First-principles data

Formula	Symmetry	Case	Method	Remark	Result
orthorhombic Ti5CN4	Immm	-	r2SCAN	-	T_c (μ* = 0.10) 11 K; T_c (μ* = 0.16) 5.2 K
monoclinic BaMo2O4(PO4)2	P21/c	at 300 kelvin	r2SCAN	-	κ_lat (a axis) 3.2 W/m·K; LTC along the b-axis 1.8 W/m·K; c-axis phonon thermal conductivity k_ph 1.8 W/m·K
orthorhombic Rb2O2H2SeCl4	Cmc21	-	r2SCAN	-	highest polar LO phonon frequency 3803 cm^-1
Na3SbS3	P213	-	r2SCAN	-	one-dimensional r.m.s. amplitude of vibration of sodium atoms at 298 K 0.166 angstrom; one-dimensional r.m.s. amplitude of vibration of antimony atoms at 298 K 0.123 angstrom; one-dimensional r.m.s. amplitude of vibration of sulfur atoms at 298 K 0.140 angstrom
AgGaSeS	Cc	-	r2SCAN	signs depend on the cell's orientation	electronic EO coefficient r51^el 2.31 pm/V; electronic EO coefficient r42^el -2.12 pm/V; electronic EO coefficient r13^el 2.21 pm/V; electronic EO coefficient r23^el -2.04 pm/V; electronic EO coefficient r53^el 0.68 pm/V; electronic EO coefficient r31^el 0.64 pm/V
SrCa2WN4	Pmn21	at 300 K	r2SCAN	-	intragrain lattice thermal conductivity along a for a grain size of 100 nm 4.9 W/m·K; κ_L along b in a single 100 nm grain 2.8 W/m·K; κ_L along c in a single 100 nm grain 5.1 W/m·K
orthorhombic BaIn	Cmcm	hole carriers	HSE06 + SOC	-	absolute Seebeck coefficient S(T = 300 K) at doping level N = 1e+18 cm⁻³ 3 μV/K; absolute Seebeck coefficient S(T = 300 K) at doping level N = 1e+19 cm⁻³ 3 μV/K; absolute Seebeck coefficient S(T = 300 K) at doping level N = 1e+20 cm⁻³ 4 μV/K; absolute Seebeck coefficient S(T = 300 K) at doping level N = 1e+21 cm⁻³ 0 μV/K
MnV2Se4S2	R3m	-	r²SCAN+rVV10	-	Mn-projected mean phonon frequency 201 cm^-1; V-projected mean phonon frequency 255 cm^-1; Se-projected mean phonon frequency 161 cm^-1; S-projected mean phonon frequency 212 cm^-1
monoclinic SrRuO3	C2/m	at 600 kelvin	r2SCAN	-	phonon frequency at which cumulative κ_lat reaches 50% of the total 82 cm^-1; phonon frequency at which cumulative κ_lat reaches 90% of the total 259 cm^-1
MgCdTe2	P3m1	-	r²SCAN + SOC	-	undoped electrical conductivity over relaxation time at 900 K 0.00015 ×10¹⁸ per Ω m s
SrNb6O16	Amm2	electrons	r²SCAN + SOC	-	absolute Seebeck coefficient S(T = 300 K) at doping level N = 1e+18 cm⁻³ -542 μV/K; absolute Seebeck coefficient S(T = 300 K) at doping level N = 1e+19 cm⁻³ -349 μV/K; absolute Seebeck coefficient S(T = 300 K) at doping level N = 1e+20 cm⁻³ -184 μV/K; absolute Seebeck coefficient S(T = 300 K) at doping level N = 1e+21 cm⁻³ -42 μV/K
trigonal Li2ThP2	P-3m1	at 600 kelvin	r2SCAN	-	intragrain lattice thermal conductivity along a for a grain size of 100 nm 2.9 W/m·K; κ_L along b in a single 100 nm grain 2.9 W/m·K; κ_L along c in a single 100 nm grain 1.3 W/m·K